Computed values

Within BLYP, D022 tantalum trialuminide is found to have a heat of formation of -0.31 eV atom⁻¹. Experiment gives it a formation enthalpy of -26.1 kcal/mol (298 K).